Calculated properties

r2SCAN+rVV10 with HSE06 band edges predicts that Ag2SiS3(001) grown on CaO(100) has a VBO (Ag2SiS3 − CaO) of 0.120 eV and a CBO (Ag2SiS3 − CaO) of -2.68 eV.
r2SCAN+rVV10 gives the Ag(100)/BaWO4(001) interface a shortest nearest-neighbor distance across the interface of 2.51 Å and an interfacial dipole shift of 0.757 eV.
r2SCAN+rVV10 predicts that the MgO(100)/ZnAl2O4(100) interface has a shortest nearest-neighbor distance across the interface of 1.84 Å and an interfacial dipole shift of -1.58 eV.
r2SCAN+rVV10 with HSE06 band edges gives Fd-3m HfW2(110) on P63mc AlN(11-20) (remark: this method failed a lab check: a barrier's change between two metals on one substrate) an Ec − EF at the interface of 2.51 eV and an EF − Ev at the interface of 3.14 eV.